r²SCAN run on FeNiB (Pnma) finished: formation energy from the elements = -0.26 eV atom⁻¹
r2SCAN+DMFT at 600 K with a fixed double counting run on AcFe2Ge2 (I4/mmm), double counting: fixed, bands: r2scan, kelvin: 600 finished: magnetic-ion character at the poorer band edge in DMFT, set to 0 if gapless or if a wide band determines the gap = 0.00 %
r2SCAN+rVV10 run on Zr2TiO6 (P2_1/c) finished: magnetization M = 0.00 μB per atom
r2SCAN+rVV10 run on Sb2SiSe7 (P1) finished: formation energy from the elements = -0.27 eV atom⁻¹
r²SCAN run on CsSrYAs2 (Cmc2_1), spin-restricted finished: volumetric mass density = 4.50 g/cc, atomisation energy per atom = 3.63 eV atom⁻¹
r²SCAN run on In2SiO3 (Pmma) finished: volumetric mass density = 4.82 g/cc, decomposition energy ΔE_d (compound minus competing phases) = 164 meV per atom, atomisation energy per atom = 4.87 eV atom⁻¹, total DOS at the Fermi energy = 0.07 per eV per atom
r²SCAN run on Ca3SnO5 (P21/c), no spin finished: calculated minimum direct band gap = 3.26 eV
r²SCAN run on Ti2MoN4 (Cmmm) finished: atomic volume = 10.6 Å³ per atom
r²SCAN run on MnP (manganese phosphide) (F-43m) finished: G-modulus = 6 GPa, modulus of elasticity in tension = 17 GPa
r2SCAN+rVV10 run on LaGeSe3 (P2_1/c), spin-restricted finished: atomic volume = 26.6 Å³ per atom
r²SCAN run on Sc3HfH8 (Cmmm) finished: formation energy from the elements = -0.72 eV atom⁻¹
the RPA on the volume (on r2SCAN's orbitals) run on Th3IrH4O4 (P4/mbm) finished: volume in the random-phase approximation = 12.52 Å³ per atom
r²SCAN run on RbBe(BF4)F2 (Pm) finished: atomic volume = 16.9 Å³ per atom
r2SCAN+U run on CaFeO3 (calcium ferrate(IV)) (R-3c) finished: atomic volume = 10.7 Å³ per atom
r2SCAN+rVV10 run on Te2S3 (Cm) finished: volumetric mass density = 4.46 g/cc, decomposition energy ΔE_d (compound minus competing phases) = 76 meV per atom, atomisation energy per atom = 2.77 eV atom⁻¹
r²SCAN run on NbCr2GaC2 (P6_3/mmc) finished: formation energy from the elements = -0.32 eV atom⁻¹
r2SCANh run on AuRhO2 (R-3m) finished: magnetization M = 0.00 μB per atom
r²SCAN run on MnAu6Zn (P4/mmm) finished: volumetric mass density = 16.05 g/cc, decomposition energy ΔE_d (compound minus competing phases) = 21 meV per atom, atomisation energy per atom = 3.33 eV atom⁻¹, total DOS at the Fermi energy = 0.32 per eV per atom
PBEsol+DMFT at 600 K with a fixed double counting, paramagnetic run on MgCr2C (P6_3/mmc), double counting: fixed, bands: pbesol, kelvin: 600 finished: energy gap from paramagnetic DMFT = 0.0 eV, DMFT mass enhancement 1/Z = 1.93, DMFT Sommerfeld coefficient per mole of formula units = 32.8 mJ/(mol K²), largest long-lived local moment along one axis in paramagnetic DMFT = 0.93 μ_B, largest equal-time local moment along one axis in DMFT = 2.22 μ_B
r2SCAN+rVV10 run on In2TeS5 (P-1) finished: calculated band-gap energy = 1.22 eV
r²SCAN run on Mn3Fe5B4 (Cmmm) finished: maximum local magnetic moment = 2.76 μ_B, saturation magnetisation μ_0M_s = 0.00 T, magnitude of the spin polarization at the Fermi level = 0.00 %, magnetic energy difference ΔE = E_other − E_FM (lowest-energy other order) = -7 meV per magnetic atom
r2SCAN+U+rVV10 run on Fe9(OH)27·5H2O (P1) finished: stabilisation energy of non-collinear magnetic order with respect to the lowest-energy collinear order = 7.3 meV per magnetic atom, energy gain of noncollinear order at fixed geometry = 6.9 meV per magnetic atom, noncoplanar energy gain ΔE vs. the lowest collinear or coplanar spin arrangement = 0.0 meV per magnetic atom, energy gain ΔE of the lowest spin order identified, collinear or noncollinear, vs. the candidate's own order = 7.3 meV per magnetic atom, ∠(S_i, S_j) for the closest spins that are neither parallel nor antiparallel = 135 °, net magnetisation per magnetic atom with non-collinear spins allowed = 0.13 μ_B
r²SCAN run on Ac2MoO5 (Pnma) finished: bulk modulus K = 98 GPa
HSE run on YScB2O6 (P-1) finished: calculated minimum direct band gap = 6.55 eV
r2SCAN+U run on monoclinic sodium manganese dioxide finished: magnetization M = 0.00 μB per atom
r2SCAN+rVV10 run on In2GeSe4 (C2/m) finished: formation energy from the elements = -0.50 eV atom⁻¹
r2SCAN+U run on CuScF6 (Cm) finished: bulk modulus K = 53 GPa
HSE run on Na15Zr8ClO24 (Cm) finished: volumetric mass density = 4.02 g/cc, decomposition energy ΔE_d (compound minus competing phases) = 63 meV per atom
r2SCAN+rVV10 run on C13Sb2H2Br6 (018) (P-1) finished: surface formation energy = 0.15 J/m2
r2SCAN+rVV10 run on Ti2CO2 (Pnnm) finished: formation energy from the elements = -2.25 eV atom⁻¹
r²SCAN run on TaGaC (P-3m1) finished: volumetric mass density = 10.30 g/cc, decomposition energy ΔE_d (compound minus competing phases) = 641 meV per atom, atomisation energy per atom = 5.95 eV atom⁻¹, total DOS at the Fermi energy = 0.38 per eV per atom
GW (G0W0 from r2SCAN) run on CsBaSi2NH6F22 (P1) finished: calculated band-gap energy = 10.76 eV